First-principles data

formula	system	method	configuration coordinate displacement ΔQ for the 0/-1 transition [amu^½ Å]	maximum ionic displacement between the 0 and -1 charge states [Å]
sapphire (Al2O3)	substitutional Nb on the Al site (NbAl), total magnetization (μB): 2 for q = 0, 3 for q = -1	HISS	1.01	0.07